Calculated properties

At the vdW-DF3-opt1 level, monoclinic BaSiSe3 (C2/m) shows a calculated band-gap energy of 2.19 eV.
At the HSE06 hybrid DFT level, Y2ScIrGa3SnGe (Pm) shows a calculated band-gap energy of 0.00 eV.
At the SCAN+rVV10 level, the (100) surface of Cd5SSe4 (I-4m2) (8.5 Å film) shows a calculated band-gap energy of 1.70 eV.
According to HSE06 hybrid DFT, AgInTe2 (I-42d) has a calculated band-gap energy of 0.99 eV. Experiment gives it a band gap of 0.96 eV (chalcopyrite).
At the DFT-LDA level, the (11-20) trigonal YTlGeBr6 surface (P312) (7.2 Å thick) shows a calculated band-gap energy of 3.38 eV.
At the HISS level, a film with its surfaces parallel to the (110) planes of CaNbRh2 (around 9 Å in thickness, indices relative to the ordered structure's axes) shows a calculated band-gap energy of 0.00 eV.
At the HSE06 hybrid DFT level, the (1 1 0) cubic PdAl2 surface (Fm-3m) (14.6 Å thick) shows a calculated band-gap energy of 0.00 eV.
According to DFT-LDA, a film with its surfaces parallel to the (100) planes of MgAg2Cu (t_film ≈ 10 Å, surface ∥ parent {110}_tet, Au replacing the outermost Ag) has a calculated band-gap energy of 0.00 eV.
At the HSE06 hybrid DFT level, the (0 0 1) tetragonal ZrTaSi surface (I4/mmm) (14.6 Å thick) shows a calculated band-gap energy of 0.00 eV.
At the DFT (PBEsol) level, a (100) film of Ba2TaAs3 (about 13 Å thick (on the ordered crystal's own axes), with Sb for the outermost As) shows a calculated band-gap energy of 0.00 eV.
According to HSE06 hybrid DFT, the (0 0 1) monoclinic ordered KTe0.5Se1.5 surface (P21/c) (6.3 Å thick) has a calculated band-gap energy of 2.92 eV.
According to HSE06 hybrid DFT, the (1 0 0) tetragonal ZrMoN surface (P4/nmm) (4.8 Å thick) has a calculated band-gap energy of 0.00 eV.
According to TASK, the (1 1 0) cubic Ca2HgSn surface (Fm-3m) (16.0 Å thick) has a calculated band-gap energy of 0.36 eV.
At the HSE06 hybrid DFT level, Heusler TiRu2Sn (Fm-3m) shows a calculated band-gap energy of 0.69 eV.
According to HSE06 hybrid DFT, the (1 1 0) tetragonal Ta3Ni2 surface (I4/mmm) (8.9 Å thick) has a calculated band-gap energy of 0.00 eV.
At the HISS level, the (1 1 0) cubic ZrNH surface (F-43m) (7.0 Å thick) shows a calculated band-gap energy of 3.03 eV.